Computed values

HfZrO4 (P21), Rh on Zr's site, an ordered alloy | DD-RSH-CAM | 0–0 transition energy for hole capture starting from charge state -2: 4.09 eV | lattice reorganization energy λ (h⁺ capture, initial q = -2): 1.58 eV | mean phonon energy ħω for hole capture at q = -2: 54 meV | lower bound on the Huang–Rhys factor S for hole capture in charge state -2: 29.6 | classical energy barrier for hole capture by multiphonon emission at charge -2: 0.99 eV | peak emission energy Eem for hole capture at charge -2 (if radiative): 2.50 eV